Calculated properties

formula, symmetry, system, theory, remark, result
vapor-phase conversion of PtCl2(CO)2 into Pt(NH2)2Cl2(CO)2 via N2H4 oxidative addition, -, -, ωB97X-D3(BJ), -, "reaction entropy ΔSr (298 K, 1 bar) -165.7 J/(mol K); change in zero-point energy on reaction -2.3 kJ/mol"
amorphous phase of In-Ga-Zn-O with 2:1:1 cation stoichiometry, -, "In atom (bonded to 5 O; 2.98 Å from the defect) at interstitial H (charge +1; as a hydroxyl; nearest metals In at 2.6 Å, In at 2.8 Å, In at 2.8 Å, In at 3.0 Å and Ga at 3.1 Å)", LAK on r2SCAN geometries, "such values missed their lab check, which had only other elements; a learned potential made the glass", C_Q(¹¹⁵In) -192 MHz
Ir(CO)3 + AlH3Cl → IrH(CO)3 + AlH2Cl reaction with all species adsorbed on Al/Ir-terminated IrAl(110), -, -, rev-vdW-DF2, -, "dTS(Al-H), breaking bond 1.77 Å; d(Ir–H) at the transition state for the incipient bond 2.06 Å; ν‡ (magnitude of the imaginary frequency, fixed slab) 275 cm⁻¹; Bader charge on the adsorbate in the transition state (net) -0.34 e; change in forward activation energy on including zero-point energy -0.05 eV"
TiN, "Fm-3m, cubic", "free-standing (100) slab, 0.85 nm thick,, 4 atomic layers", RPBE on rescaled r2SCAN geometries, this method missed its lab check on elements' work functions, work function 2.63 eV
Mo(110) surface with a 1/2 ML (2×1) oxygen overlayer in threefold sites, -, "Cl atom (in Cl3Hf; bonded to Hf) of reacted HfCl4 (split into Cl3Hf (on Mo and O) and Cl (on Mo)), coverage 0.89 per nm²", PBEsol ΔSCF on r2SCAN+rVV10 geometries, not checked against measurements; other products may be lower, "BE(Cl 2p3/2) + Φ(adsorbate-free surface) − BE(Cl 2p3/2, Cl bonded to Hf in HfCl4 gas) -1.84 eV"
solid Gd(iPr-guan)3, -, "molecular crystal, space group P-1, 2 formula units per primitive cell", r2SCAN+rVV10//rev-vdW-DF2, the same calculation in rev-vdW-DF2 missed its lab check on differences between like compounds, sublimation energy excluding zero-point and thermal contributions 159.4 kJ/mol; Δ_subH at 298 K 156.1 kJ/mol
SiCl3F_ads → SiCl2F_ads + Cl_ads on silicon-terminated TiSi2(111) with the C54 structure, -, -, RPBE//rev-vdW-DF2, "the reactant is unbound in this method, so this means little", activation barrier relative to the adsorbed reactant 0.91 eV
"methylated amorphous SiO2 (a model of SiOCH), with 2.8 Si-CH3 and 1.4 OH per nm²", -, "tricarbonyl(trimethylenemethane)ruthenium adsorbed on a full inhibitor layer of benzoic acid (bound by PhCOOH + OH* → C7H5O2* + H2O; 0.7 per nm²), 1.45 nm² cell, gas at 10 Pa", transition-state theory on optB88-vdW//r2SCAN+rVV10, not checked against measurements; one patch of a glass that a learned potential made; the slab may have a lower form; with estimated vibrations, "log10(equilibrium coverage) of the molecularly adsorbed species at 250 °C, as a fraction of sites and with reactions neglected -6.8"
Sb in place of one Co atom 2.1 Å below the Al/Co-terminated CoAl(110) surface, -, -, rev-vdW-DF2, "metastable, as a structure with a displaced host atom lies over 1 eV lower", signed vertical distance of Sb above the clean slab's top atoms -1.67 Å; shift of Sb from its lattice site 0.47 Å; Sb–Co NN distance 2.51 Å; Sb–Al NN distance 2.65 Å; atoms-in-molecules (AIM) charge of antimony -0.77 e; Δr_max (host atoms) 0.67 Å
c-BN, -, W_B, r2SCAN with HSE06 band edges, an unsure finite-size correction, ZPL (e⁻ capture at q = +2) 4.40 eV; reorganization energy for electron capture by the q = +2 defect 0.53 eV; mean phonon energy of the q → q − 1 electron-capture transition with q = +2 126 meV; lower bound on the Huang–Rhys factor S for electron capture in charge state +2 4.2; classical energy barrier to non-radiative electron capture by the defect in charge state +2 7.10 eV; photoluminescence linewidth at 300 K for recombination of a conduction-band electron with the defect in charge state +2 0.61 eV
"aqueous Si–O cleavage in a borosilicate glass model (cluster Si(OH)3-OB(OH)3⁻, etchant H3PO4)", -, "3 further explicit waters, etchant at 1 mol/L, associative path", r2SCAN-D4/SMD//B3LYP-D4, this method missed its lab check, "G(reactant complex) − G(separated reactants) at 25 °C -25.9 kJ/mol; Gibbs free energy of the first transition state (Si-O bond formation) relative to the separated reactants at 25 °C 31.1 kJ/mol; Gibbs free energy of the first intermediate (adduct) relative to the separated reactants at 25 °C 24.7 kJ/mol; Gibbs free energy of the second transition state (H transfer) relative to the separated reactants at 25 °C 31.7 kJ/mol; ΔG of the second intermediate vs. separated reactants (adduct, 25 °C) 12.9 kJ/mol; relative Gibbs energy of TS3 (Si-O scission and H transfer, 25 °C, separated reactants = 0) 18.3 kJ/mol"
defect complex of an oxygen vacancy and an added nitrogen atom near the a-Al2O3/a-In3GaZn2O8 heterointerface, -, 0.6 Å into the amorphous In3GaZn2O8 from interface 2, HSE06, one site in one model; the glass itself may hold the carrier; includes a wider rearrangement of the stack; this method missed its lab check, defect level (+3/+1) above EV of a-In3GaZn2O8 1.45 eV; defect level (+3/0) above EV of a-In3GaZn2O8 1.52 eV
supported Cu_5 cluster on a (2×1)-reconstructed Si0.5Ge0.5(100) slab with fully H-capped dimers (one H on each of the two atoms), -, unreacted with the surface, r2SCAN+rVV10, this method missed its lab check; rests on an intact structure that is metastable against reacting with the surface, energy of the heaped or upright form less the flat-lying form 0.20 eV
gaseous MoO(NH2)2, -, name: diamidooxomolybdenum, ωB97M-V//ωB97X-D3(BJ), not checked against measurements; a ground state's spin is unsure, first vertical ionization energy 7.18 eV; adiabatic ionization potential 7.13 eV; vertical first electron affinity 0.06 eV; AEA 0.91 eV
4H-SiC, -, "Ti_Si, 4H polytype, charge -1, spin 1/2, on the quasi-cubic site of Si, about C1 symmetry, nucleus: Ti with 4 C at 2.02 to 2.12 Å, part of the defect and with the most spin", r2SCAN on HSE06 geometries, "transition-metal guests' couplings missed their lab check; not fully relaxed; sensitive to the k-mesh; the orbital term is left out, and may be large; in a test radical the isotropic part was over 25% off the all-electron value", "titanium-47 axial hyperfine parameter b, defined by A∥ = a + 2b 10.6 MHz"
O interstitial in amorphous Ga-Zn-O (Ga:Zn = 5:1), -, "at a site where it rests at charge 0 as a peroxide ion, with O bonded to Ga at 1.90 Å, Ga at 2.23 Å, Zn at 2.36 Å, and O bonded to Ga at 1.96 Å, Ga at 2.08 Å", HSE06 (relaxed in HSE06), "a learned potential made the glass; not checked against measurements, and a related check on crystals missed; one site in one model", (0/−1) level's depth below the conduction band minimum 1.47 eV; (−1/−2) level's depth below the conduction band minimum 2.19 eV; (0/−2) level relative to the valence band maximum 1.83 eV; (0/−1) level relative to the valence band maximum 2.19 eV; (−1/−2) level relative to the valence band maximum 1.47 eV
wurtzite-structure Al0.83Sc0.17N with 16.7% of its cation sites occupied by Lu, -, "stress-free, one quasi-random Al32Sc8Lu8N48 cell", r2SCAN, -, "κ⊥ (static, perpendicular to c, fixed strain) 9.47; εzz (static, z ∥ c) at constant strain 12.38"
reaction dmpd* → CH3C(CH)CHC(CH2)CH3* + H* on Ru(10-15), -, "dmpd: 2,4-dimethylpentadienyl", r2SCAN+rVV10//rev-vdW-DF2, not checked against measurements, reaction energy for separately adsorbed reactants and products 0.31 eV
substitutional N at the O site in amorphous InGaZnO4, -, "at an O site originally bonded to Ga at 1.85 Å, Ga at 1.86 Å, Zn at 2.11 Å", HSE06 (relaxed in HSE06), "a learned potential made the glass; not checked against measurements, and a related check on crystals missed; the RPA puts such levels lower in energy; one site in one model; includes a lasting rearrangement of the glass", (+1/−1) level's depth below the conduction band minimum 0.78 eV
a-Al2O3 with an OH site density of 7.2 sites/nm², -, "reaction C6H4N3* + H2 → benzotriazole + H* at a full inhibitor layer of benzotriazole (bound by benzotriazole + OH* → C6H4N3* + H2O; 3.6 per nm²), 1.11 nm² cell, gas at 10 Pa", transition-state theory on r2SCAN+rVV10, this method missed its lab check on layers' densities and losses; includes a surface proton's move; one patch of a glass that a learned potential made; other bonds change too; the loss may only thin the layer; the slab has a lower form, "log10 of the site-normalized net reaction rate in s⁻¹ at 150 °C, with competing channels neglected -16.0; log10 of the site-normalized net reaction rate in s⁻¹ at 250 °C, with competing channels neglected -12.1; log10 of the site-normalized net reaction rate in s⁻¹ at 350 °C, with competing channels neglected -9.7; log10 of the site-normalized net reaction rate in s⁻¹ at 450 °C, with competing channels neglected -8.1"
the gas-phase dissociation MoHF → MoF + H, -, -, ωB97M-V//ωB97X-D3(BJ), not checked against measurements, bond cleavage energy at 0 K 2.59 eV
the aqueous oxidation of the Si-H bond of Si(OSiH3)3-H (a cluster model of silicon's native oxide) by peracetic acid, -, "3 further explicit waters, etchant at 1 mol/L, multistep oxidation", r2SCAN-D4/SMD//B3LYP-D4, this method missed its lab check, "G(reactant complex) − G(separated reactants) at 25 °C 26.6 kJ/mol; ΔG of the adduct intermediate with respect to the separate reactants at 25 °C 60.6 kJ/mol; Gibbs free energy change from the separate reactants to transition state 2 (O–H bond formation, Si–H and O–O bond rupture, H transfer) at 25 °C 62.4 kJ/mol; relative free energy of the product complex (PC) at 25 °C, with the sum of the isolated reactants set to zero -426.9 kJ/mol"
bixbyite In2O3, "Ia-3, cubic", "Pd_In, S6-symmetric In site, charge +1", r2SCAN, -, distance of the palladium atom from its nominal lattice position 0.00 Å
single Sn-for-Si substitution in the top atomic layer of the Si-terminated (112) facet of tetragonal-phase MoSi2, -, -, r2SCAN+rVV10 on rescaled rev-vdW-DF2 geometries, the same calculation in rev-vdW-DF2 missed its lab check on pure metals, substitution energy referenced to solid α-Sn and solid Si -0.39 eV; energy of segregation from the corresponding site 4.4 Å deep to this site (negative if favorable) -2.28 eV
free-standing (011) slab of polar orthorhombic (Pca21) ZrO2 with 8 cation layers, -, "polar axis c, in-plane lattice relaxed, with areas as cut, with 1 × (OH⁻ added on the positive face and H⁺ added on the negative face) per 38 Å² cell", r2SCAN+rVV10, not checked against measurements, "effective coordination number CN_eff for cation plane 7, starting from the surface with positive polarization charge 6.8; effective coordination number CN_eff for cation plane 8, starting from the surface with positive polarization charge 5.3"
"OH- and H-covered GaAs(110), each outermost Ga bearing one OH and each outermost As one H", -, "reaction O-H* + SiMe3(NMe2) → O-SiMe3* + HNMe2 (first ligand exchange), 1.35 nm² cell", HSE06-D3(BJ)//r2SCAN+rVV10, not checked against measurements, "adsorption energy prior to reaction, negative for binding -0.78 eV; ΔE_rxn from the separated reactants to the separated products -1.08 eV; E(adsorbed products) − E(separated reactants), before desorption -1.52 eV; E_des of the gaseous product 0.44 eV"
"HNMe2 adsorbed on Si(100)-(2×1), with one H on each dimer atom", -, "coverage 0.85 per nm², intact", ωB97M-V//r2SCAN+rVV10, not checked against measurements, Ead (negative values indicate attraction to the surface) -0.37 eV
NH3(ads) → NH2(ads) + H(ads) on Al-terminated Al3Ta(110), -, -, optB88-vdW//rev-vdW-DF2, not checked against measurements, reaction energy for separately adsorbed reactants and products -0.35 eV
clean (110) surface of tungsten, -, "reaction MoCl5 → MoCl4* + Cl* at a full inhibitor layer of methanethiol (bound by MeSH → CH3S* + ½ H2; 8.1 per nm²), less one molecule per cell,, 1.48 nm² cell", r2SCAN+rVV10, the reference layer relaxed to a lower form, atoms-in-molecules (AIM) charge of the reacting W atom at the transition state 0.33 e; atoms-in-molecules (AIM) charge of the reacting Mo atom at the transition state 1.65 e; atoms-in-molecules (AIM) charge of the reacting Cl atom at the transition state -0.66 e
"aqueous Si(OH)3-CH2SiH3 + H2O reaction (Si–C cleavage, cluster model of SiC or SiCO)", -, "2 further explicit waters, in pure water, an alternative to the lowest path found, associative path", LC-ωPBE-D3(BJ)/SMD//B3LYP-D4, this method missed its lab check, Gibbs free energy barrier at 25 °C (largest rise from the reactants or any preceding minimum) 202.5 kJ/mol
gas-phase dissociative electron attachment e⁻ + HfCp(OH)2 → Hf(OH)2⁻ + Cp, -, -, PBE0-D3(BJ)//ωB97X-D3(BJ), not checked against measurements, 0 K thermochemical limit for the reaction 4.06 eV
a-HfO2 with an OH site density of 6.7 sites/nm², -, "reaction [C4H9S]* + Hf(MeCp)2Me2 → Me* + [C4H9S]Hf(MeCp)2Me (Hf(MeCp)2Me2 = dimethylbis(methylcyclopentadienyl)hafnium) at a full inhibitor layer of butanethiol (bound by BuSH + OH* → C4H9S* + H2O; 3.3 per nm²), less one molecule per cell,, 1.19 nm² cell", r2SCAN+rVV10, one patch of a glass that a learned potential made, atoms-in-molecules (AIM) charge of the reacting S atom at the transition state -0.68 e; atoms-in-molecules (AIM) charge of the reacting C atom at the transition state -0.56 e